Calculated properties

Within r²SCAN with spin-orbit coupling, chalcopyrite CuAlTe2 is found to have a spin splitting at the bottom of the conduction band with the r2SCAN meta-GGA of 19 meV and a valley splitting Δv of the valence band edge at the r²SCAN level of 0.000 meV.